First-principles data

1. bare monoclinic HfO2(-111), surface Hf atom (bonded to 6 O, and to C of the adsorbate; 0.7 Å below the adsorbate-free surface's top heavy atom) beside the adsorbed product of the step GaEt3 → GaEt2* + Et*, coverage 0.76 per nm²: HSE06 ΔSCF on r2SCAN+rVV10 geometries (remark: its lab check passed, but had no case like this; its calibration, in a metal, may not carry over; the product may have lower forms; less sure for a transition metal in a compound) Hf 4f7/2 core ionization energy (relative to the vacuum level of the surface with no adsorbate, calibrated using one experimental peak) 21.04 eV